Simulation summary

r2SCAN run on intermetallic Ta2Mo (space group #12) finished: volume = 17.1 Å³ per atom